Calculated properties

Ba2Mg3AgSn4 in P-4m2 | r²SCAN | principal component of the electric field gradient at the barium site: 3.06 ×10²¹ V/m² | asymmetry parameter η of the Ba EFG tensor: 0.37 | magnitude of the Ba quadrupole coupling constant: 17.4 MHz | frequency of the uppermost Ba NQR line: 8.92 MHz
LaAg2Zn in Cmcm | r²SCAN | principal component of the electric field gradient at the lanthanum site: -0.28 ×10²¹ V/m² | asymmetry parameter η of the La EFG tensor: 0.92 | magnitude of the La quadrupole coupling constant: 1.42 MHz | frequency of the uppermost La NQR line: 0.276 MHz | principal component of the electric field gradient at the zinc site: 2.20 ×10²¹ V/m² | asymmetry parameter η of the Zn EFG tensor: 0.25
Sc4PdGa3 in Pmm2 | r²SCAN | principal component of the electric field gradient at the palladium site: 7.12 ×10²¹ V/m² | asymmetry parameter η of the Pd EFG tensor: 0.04 | magnitude of the Pd quadrupole coupling constant: 114 MHz | frequency of the uppermost Pd NQR line: 34.1 MHz
Pt2RhTe6 in C2/m | r²SCAN+rVV10 | principal component of the electric field gradient at the rhodium site: 3.94 ×10²¹ V/m² | asymmetry parameter η of the Rh EFG tensor: 0.25
Rb2Cd(SeO3)2 in R-3m | r²SCAN | principal component of the electric field gradient at the selenium site: -33.6 ×10²¹ V/m² | asymmetry parameter η of the Se EFG tensor: 0.00 | principal component of the electric field gradient at the oxygen site: 13.3 ×10²¹ V/m² | asymmetry parameter η of the O EFG tensor: 0.16 | magnitude of the O quadrupole coupling constant: 8.22 MHz | frequency of the uppermost O NQR line: 2.45 MHz
h-MnScO3 | r²SCAN+U | principal component of the electric field gradient at the manganese site: 4.10 ×10²¹ V/m² | asymmetry parameter η of the Mn EFG tensor: 0.04 | magnitude of the Mn quadrupole coupling constant: 32.7 MHz | frequency of the uppermost Mn NQR line: 9.82 MHz
TiMn6Al5 in Immm | r²SCAN | principal component of the electric field gradient at the titanium site: 0.23 ×10²¹ V/m² | asymmetry parameter η of the Ti EFG tensor: 0.24 | magnitude of the Ti quadrupole coupling constant: 1.37 MHz | frequency of the uppermost Ti NQR line: 0.292 MHz
C6H20CuN4O6 in P-1 | r²SCAN+rVV10 | principal component of the electric field gradient at the copper site: -7.56 ×10²¹ V/m² | asymmetry parameter η of the Cu EFG tensor: 0.19 | magnitude of the Cu quadrupole coupling constant: 40.2 MHz | frequency of the uppermost Cu NQR line: 20.2 MHz
NaHg2O2I in P6_222 | r²SCAN | principal component of the electric field gradient at the sodium site: 1.32 ×10²¹ V/m² | asymmetry parameter η of the Na EFG tensor: 0.21 | magnitude of the Na quadrupole coupling constant: 3.32 MHz | frequency of the uppermost Na NQR line: 1.67 MHz | principal component of the electric field gradient at the oxygen site: -12.9 ×10²¹ V/m² | asymmetry parameter η of the O EFG tensor: 0.64
Cd2SnS4 in I-4 | r²SCAN+rVV10 | principal component of the electric field gradient at the tin site: -1.21 ×10²¹ V/m² | asymmetry parameter η of the Sn EFG tensor: 0.00 | principal component of the electric field gradient at the sulfur site: 10.7 ×10²¹ V/m² | asymmetry parameter η of the S EFG tensor: 0.59 | magnitude of the S quadrupole coupling constant: 17.9 MHz | frequency of the uppermost S NQR line: 9.47 MHz
KAg3Te2 in C2/m | r²SCAN+rVV10 | principal component of the electric field gradient at the potassium site: 0.52 ×10²¹ V/m² | asymmetry parameter η of the K EFG tensor: 1 | magnitude of the K quadrupole coupling constant: 0.759 MHz | frequency of the uppermost K NQR line: 0.438 MHz
YIrIn5 in P4/mmm | r²SCAN | principal component of the electric field gradient at the yttrium site: -0.38 ×10²¹ V/m² | asymmetry parameter η of the Y EFG tensor: 0.00
Nb3CrMn2 in P4/mmm | r²SCAN | principal component of the electric field gradient at the chromium site: 1.42 ×10²¹ V/m² | asymmetry parameter η of the Cr EFG tensor: 0.00 | magnitude of the Cr quadrupole coupling constant: 5.15 MHz | frequency of the uppermost Cr NQR line: 2.58 MHz | principal component of the electric field gradient at the manganese site: -0.63 ×10²¹ V/m² | asymmetry parameter η of the Mn EFG tensor: 0.00
TlAgIn2Cl8 in R-3 | r²SCAN+rVV10 | principal component of the electric field gradient at the thallium site: -3.11 ×10²¹ V/m² | asymmetry parameter η of the Tl EFG tensor: 0.00 | principal component of the electric field gradient at the silver site: -0.59 ×10²¹ V/m² | asymmetry parameter η of the Ag EFG tensor: 0.00 | principal component of the electric field gradient at the indium site: 0.69 ×10²¹ V/m² | asymmetry parameter η of the In EFG tensor: 0.00
RhAg2Zn5 in I4/mmm | r²SCAN | principal component of the electric field gradient at the rhodium site: -1.38 ×10²¹ V/m² | asymmetry parameter η of the Rh EFG tensor: 0.00 | principal component of the electric field gradient at the silver site: 3.33 ×10²¹ V/m² | asymmetry parameter η of the Ag EFG tensor: 0.00
YCuGeTe3 in Pnma | r²SCAN+rVV10 | principal component of the electric field gradient at the yttrium site: 3.43 ×10²¹ V/m² | asymmetry parameter η of the Y EFG tensor: 0.99 | principal component of the electric field gradient at the copper site: -1.62 ×10²¹ V/m² | asymmetry parameter η of the Cu EFG tensor: 0.93 | magnitude of the Cu quadrupole coupling constant: 8.64 MHz | frequency of the uppermost Cu NQR line: 4.90 MHz
ScSi in Cmcm | r²SCAN | principal component of the electric field gradient at the silicon site: -2.64 ×10²¹ V/m² | asymmetry parameter η of the Si EFG tensor: 0.67
ScIn in P4/mmm | r²SCAN | principal component of the electric field gradient at the scandium site: 1.19 ×10²¹ V/m² | asymmetry parameter η of the Sc EFG tensor: 0.00 | magnitude of the Sc quadrupole coupling constant: 6.33 MHz | frequency of the uppermost Sc NQR line: 1.36 MHz | principal component of the electric field gradient at the indium site: -13.5 ×10²¹ V/m² | asymmetry parameter η of the In EFG tensor: 0.00
SrLaMg in I4mm | r²SCAN | principal component of the electric field gradient at the strontium site: -2.45 ×10²¹ V/m² | asymmetry parameter η of the Sr EFG tensor: 0.00 | magnitude of the Sr quadrupole coupling constant: 18.1 MHz | frequency of the uppermost Sr NQR line: 3.01 MHz | principal component of the electric field gradient at the lanthanum site: -0.92 ×10²¹ V/m² | asymmetry parameter η of the La EFG tensor: 0.00
Zr3TaC2N2 in R-3m | r²SCAN | principal component of the electric field gradient at the tantalum site: -4.75 ×10²¹ V/m² | asymmetry parameter η of the Ta EFG tensor: 0.00 | magnitude of the Ta quadrupole coupling constant: 364 MHz | frequency of the uppermost Ta NQR line: 78.1 MHz | principal component of the electric field gradient at the carbon site: 0.06 ×10²¹ V/m² | asymmetry parameter η of the C EFG tensor: 0.00
Sr2InNbO6 in Fm-3m | r²SCAN | principal component of the electric field gradient at the strontium site: 0.00 ×10²¹ V/m² | principal component of the electric field gradient at the indium site: 0.00 ×10²¹ V/m² | principal component of the electric field gradient at the niobium site: 0.00 ×10²¹ V/m² | principal component of the electric field gradient at the oxygen site: 2.14 ×10²¹ V/m² | asymmetry parameter η of the O EFG tensor: 0.00 | magnitude of the O quadrupole coupling constant: 1.33 MHz
Sr2Pt4As2P in I-4m2 | r²SCAN | principal component of the electric field gradient at the strontium site: -2.36 ×10²¹ V/m² | asymmetry parameter η of the Sr EFG tensor: 0.92 | magnitude of the Sr quadrupole coupling constant: 17.4 MHz | frequency of the uppermost Sr NQR line: 2.69 MHz | principal component of the electric field gradient at the arsenic site: 4.48 ×10²¹ V/m² | asymmetry parameter η of the As EFG tensor: 0.49
LuGaTeO6 in P312 | r²SCAN | principal component of the electric field gradient at the lutetium site: -6.54 ×10²¹ V/m² | asymmetry parameter η of the Lu EFG tensor: 0.00 | magnitude of the Lu quadrupole coupling constant: 552 MHz | frequency of the uppermost Lu NQR line: 118 MHz | principal component of the electric field gradient at the gallium site: 1.97 ×10²¹ V/m² | asymmetry parameter η of the Ga EFG tensor: 0.00
BaMgMnS3 in Cmcm | r²SCAN | principal component of the electric field gradient at the barium site: 2.38 ×10²¹ V/m² | asymmetry parameter η of the Ba EFG tensor: 0.15 | magnitude of the Ba quadrupole coupling constant: 13.6 MHz | frequency of the uppermost Ba NQR line: 6.81 MHz | principal component of the electric field gradient at the magnesium site: 0.31 ×10²¹ V/m² | asymmetry parameter η of the Mg EFG tensor: 0.17